r2SCAN gives Hf₀.₅Zr₀.₅O₂ (Pca2₁) doped with Ce at 6.25% of the cation sublattice (clamped to the polar phase's (111) plane at -1% biaxial strain, in its own lowest orientation, one quasi-random Hf15Zr15Ce2O64 cell) (remark: not checked against measurements) a computed electronic band gap (counting any defect levels) of 2.37 eV.

r2SCAN with HSE06 band edges gives a P_{Ba} center in tetragonal perovskite barium titanate (in the growth that favours it most, with chemical potentials relative to the elements of -0.32 eV for P and -2.96 eV for Ba) (remark: the perfect host is probably unstable at 0 K; not checked against measurements) a ΔEf(q = +3) with the Fermi energy at the VBM of -4.48 eV, a ΔEf(q = +2) with the Fermi energy at the VBM of -1.90 eV, a ΔEf(q = +1) with the Fermi energy at the VBM of -0.46 eV and a ΔHf (EF = E_VBM + Eg/2) of 0.48 eV.

r2SCAN gives aluminum arsenide (AlAs) (space group F-43m, no. 216) (in tension along [110], other stresses relaxed) a lateral strain normal to both the tensile axis and [001] at 28.1% elongation of 0.2 %, a lateral strain normal to both the tensile axis and [001] at 28.7% elongation of 0.1 %, a lateral strain normal to both the tensile axis and [001] at 29.4% elongation of 0.0 %, a lateral strain normal to both the tensile axis and [001] at 30% elongation of -0.1 % and a lateral strain normal to both the tensile axis and [001] at 31.2% elongation of -0.3 %.

a mean-field microkinetic model on optB88-vdW//rev-vdW-DF2 (worse than guessing on published processes) predicts that thermal ALD of Al3Sc on Al/Sc-terminated Al3Sc(111) from ScCp3, then AlH3(N(CH3)3) (doses: 10 Pa for 2 s then 100 Pa for 10 s, with 5 s purges) (remark: this model missed its lab check; the precursor already loosens a ligand as it lands; the model has no sink for the precursor's carbon, so any that stays limits growth; saturation is unsure, as dense layers rebuild the surface; the cycles deposit an excess of the co-reactant's metal; the co-reactant alone keeps depositing its own metal) has a net GPC (Al, 100 °C) of 29000 atoms/nm² and a net GPC (Sc, 100 °C) of 0.00 atoms/nm².

transition-state theory on r2SCAN+rVV10 gives one CH4 molecule in amorphous SiO2 of low density (remark: not checked against measurements; the glass is a bond-switching model; uncertain by an order of magnitude or more; a real film may be far more permeable) a log10 of the permeation coefficient in mol/(m·s·Pa) (low-pressure limit, 25 °C, median of 5 cells) of -17.1, a log10 of the permeation coefficient in mol/(m·s·Pa) (low-pressure limit, 200 °C, median of 5 cells) of -16.0, a log10 of the permeation coefficient in mol/(m·s·Pa) (low-pressure limit, 400 °C, median of 5 cells) of -15.4 and a log10 of the permeation coefficient in mol/(m·s·Pa) (low-pressure limit, 900 °C, median of 5 cells) of -14.6.

scalar-relativistic r2SCAN predicts that an isolated pair of neutral Fe and Ga atoms (lowest electronic state found) has a ΔE from the lowest to the next-lowest electronic configuration found at R = 2.2 Å of 0.33 eV.

PBEsol predicts that the band of the Si-Si stretch of SiH3 bonded to Si (mixed with the motion of the slab's own bonds; one mode per cell) at the reacting site before the step SiH3* → SiH* + H2(g) (at two bonded surface atoms (Si-SiH3 and Si-H)) on otherwise H-covered Si(110) (1.3 nm² cell) (remark: not checked against measurements; less sure, as it couples to atoms that were held) has a surface-normal component of the infrared intensity per cell of 0.2 km/mol.

r2SCAN+rVV10 predicts that a surface Si atom (bonded to 4 Ni and Si, and to N of the adsorbate; level with the adsorbate-free surface's top heavy atom; one of 2 alike) beside intact adsorbed benzotriazole on clean NiSi(010) (Pnma setting, b the shortest axis) (coverage 0.89 per nm²) (remark: the thin slab distorts; the surface is metastable, as it has a lower form) has a min. Si-Ni bond distance of 2.25 Å, a d_max(Si–Ni) of 2.44 Å, a Si-Si bond distance of 2.55 Å and a distance from surface Si to the bonded N atom of the adsorbate of 1.80 Å.

optB88-vdW//rev-vdW-DF2 predicts that the reaction IrH(PF3)4* + H* → Ir(PF3)4* + H2* on Si-terminated IrSi(011) (axes b < a < c) (remark: the same calculation in rev-vdW-DF2 missed its lab check) has a transition-state energy relative to the separately adsorbed reactants of 0.99 eV.

scalar-relativistic r2SCAN predicts that the isolated neutral Zr–Cd diatomic system (lowest electronic state found, relative to the separate atoms) (remark: not checked against measurements; r2SCAN's free Zr atom has a configuration that isn't the lowest in CCSD(T)) has an interatomic potential at 1.8 Å of 9.282 eV, an interatomic potential at 2 Å of 4.126 eV, an interatomic potential at 2.2 Å of 1.546 eV, an interatomic potential at 2.4 Å of 0.275 eV, an interatomic potential at 2.6 Å of -0.306 eV and an interatomic potential at 2.8 Å of -0.526 eV.

one-shot HSE06 on r2SCAN+rVV10 orbitals and geometries predicts that an unsupported 6-cation-layer (001) slab cleaved from ferroelectric o-HfO₂ (Pca21) (polar axis c, 1×2 cell, with 2 × (OH⁻ added on the positive face and H⁺ added on the negative face), doped with 2 La for Hf and 1 O vacancy per 52 Å² cell, dopants in the outermost cation layer at the polarization's positive face) (remark: not checked against measurements; sensitive to the arrangement of H; the k-mesh can miss a band edge) has an ionization energy at the positive polar face of 6.85 eV, an ionisation energy at the polarisation's negative face of 6.11 eV, a χ (P⁺ surface) of 2.06 eV, a depth of the conduction band minimum below the vacuum level of the negative polar face of 1.32 eV and a computed electronic band gap (counting any surface states) of 4.79 eV.

LDA predicts that layered hexagonal (held flat) Al0.67Sc0.33N with Ti on 4.17% of the cation sites and C on 4.17% of the anion sites (stress-free, one quasi-random Al30Sc16Ti2C2N46 cell) (remark: not checked against measurements) has an E − Ewz of 24.6 meV per formula unit.